Simulation summary

amorphous Al2O3 with 7.2 OH/nm², reaction O-H* + MoO2Cl2 → O-MoO2Cl* + HCl at a full inhibitor layer of CF3C2H4SH (bound by CF3C2H4SH + OH* → C3H4SF3* + H2O; 2.7 per nm²), 10 Pa gas pressure, 1.11 nm² cell by transition-state theory on r2SCAN+rVV10 (remark: not checked against measurements; an unconfirmed saddle; one patch of a glass that a learned potential made; the slab has a lower form; with estimated vibrations) -> log10(A / s⁻¹) for the reaction from the adsorbed state at 400 °C 13.2, log10 of the rate constant from the adsorbed state in s⁻¹ at 400 °C 4.0
a-InGaZnO4 at a low density of 5.53 g/cm³, O atom (bonded to 1 In, 1 Ga and 2 Zn at 1.94 to 2.17 Å), non-defective cell, melt-quench realization 3 by LAK on r2SCAN geometries (remark: such values missed their lab check; a learned potential made the glass; the sign means little, as η is near 1) -> oxygen-17 quadrupolar coupling C_Q 2.23 MHz
isolated neutral Br–Kr atom pair, lowest-energy state found, zero impact parameter, as a function of c.m. collision energy by scalar-relativistic r2SCAN (remark: not checked against measurements) -> minimum interatomic separation R_min in a collision at 1 eV 2.372 Å, minimum interatomic separation R_min in a collision at 3 eV 2.109 Å, minimum interatomic separation R_min in a collision at 10 eV 1.781 Å, minimum interatomic separation R_min in a collision at 30 eV 1.460 Å, minimum interatomic separation R_min in a collision at 100 eV 1.137 Å, minimum interatomic separation R_min in a collision at 300 eV 0.859 Å
bare Ru(0001) surface, reaction [C6H17N2Si]* + Ru(C6H6)(chd) → [C6H17N2Si]Ru(C6H6)* + chd (Ru(C6H6)(chd) = (benzene)(1,3-cyclohexadiene)ruthenium) at a full inhibitor layer of bis(dimethylamino)dimethylsilane (bound by SiMe2(NMe2)2 → SiC6H17N2* + ½ H2; 1.9 per nm²), 10 Pa gas pressure, 1.57 nm² cell by transition-state theory on optB88-vdW//r2SCAN+rVV10 (remark: not checked against measurements; from a constrained structure, not a true saddle; the true top may be higher; with estimated vibrations) -> log₁₀ of the net reaction rate per surface site (s⁻¹) at 150 °C, side reactions ignored -23.8, log₁₀ of the net reaction rate per surface site (s⁻¹) at 250 °C, side reactions ignored -19.3, log₁₀ of the net reaction rate per surface site (s⁻¹) at 350 °C, side reactions ignored -16.3
As substituting for one Ru atom in the top layer of the Al/Ru-terminated RuAl(110) surface by BEEF-vdW on rescaled rev-vdW-DF2 geometries (remark: the same calculation in rev-vdW-DF2 missed its lab check on pure metals) -> E_form(As_Ru) with respect to AsH3(g) − 3/2 H2(g) and solid Ru -1.36 eV, impurity segregation energy, E(this site) − E(same site type 4.2 Å deep) -2.03 eV
gas-phase ion-pair formation e⁻ + SeMe(CF3) → SeMe⁺ + CF3⁻ + e⁻ by CCSD(T)//ωB97X-D3(BJ) (remark: not checked against measurements) -> 0 K thermochemical threshold energy 9.87 eV
bare W(110), reaction Ru(chd)(CO)3 → C9H7O3Ru* + H* (by C-H scission; Ru(chd)(CO)3 = tricarbonyl(1,3-cyclohexadiene)ruthenium), 1.13 nm² cell, gas at 10 Pa by transition-state theory on rev-vdW-DF2//r2SCAN+rVV10 (remark: this method missed its lab check on sticking probabilities; assumes that the H is carried off; with estimated vibrations) -> log₁₀ of the net reaction rate per surface site (s⁻¹) at 150 °C, side reactions ignored -5.7, log₁₀ of the net reaction rate per surface site (s⁻¹) at 250 °C, side reactions ignored -2.1, log₁₀ of the net reaction rate per surface site (s⁻¹) at 350 °C, side reactions ignored 0.3, log₁₀ of the net reaction rate per surface site (s⁻¹) at 450 °C, side reactions ignored 2.1
aqueous cleavage of the Si-O bond of SiF3-OSi(CH3)3 (a cluster model of a silylated oxide or low-k film) by F⁻, 1 M etchant, 3 more waters treated explicitly, associative channel by r2SCAN-D4/SMD//B3LYP-D4 (remark: this method missed its lab check) -> Δ‡G at 25 °C (greatest increase from the reactants or any preceding local minimum) 32.9 kJ/mol, log10 of the Eyring rate constant per bond (s⁻¹) at 25 °C and 1 M etchant 7.0
a free-standing (110) film of 6 cation layers cut from anatase (I41/amd) TiO2, bare by r2SCAN+rVV10 (remark: the same calculation in HSE06 missed its lab check; the k-mesh can miss a band edge) -> IP (bulk VBM, average of both sides) 7.17 eV
CH3C(CH2)NH2 adsorbate on Cu(111) by RPBE//rev-vdW-DF2 (remark: the same calculation in rev-vdW-DF2 missed its lab check) -> adsorption energy, with more negative values meaning stronger binding 0.05 eV, formation energy taking CH4(g), NH3(g) and H2(g) as reference states 3.70 eV
W5Si3 (space group I4/mcm), W vacancy, site of multiplicity 16 and symmetry m.. by PBEsol + dilute-defect thermodynamics with r2SCAN vibrations (remark: the same calculation in r2SCAN missed its lab check on diffusion in compounds) -> log₁₀ of the thermal-equilibrium defect concentration per lattice site at 400 °C at exact stoichiometry -10.9, lg cd at thermal equilibrium, 400 °C, +0.2 at.% Si off stoichiometry, cd per lattice site -8.7, lg cd at thermal equilibrium, 400 °C, +0.2 at.% W off stoichiometry, cd per lattice site -12.0
a-InGaZnO (In:Ga:Zn = 3:2:1) with one O atom replaced by N, on the oxygen site formerly bound to gallium at 1.87 Å, zinc at 2.04 and 2.09 Å and indium at 2.10 Å by HSE06 (relaxed in HSE06) (remark: a learned potential made the glass; not checked against measurements, and a related check on crystals missed; one site in one model) -> (1−/0) defect level below the bottom of the conduction band 1.21 eV, (1−/0) defect level above the top of the valence band 1.40 eV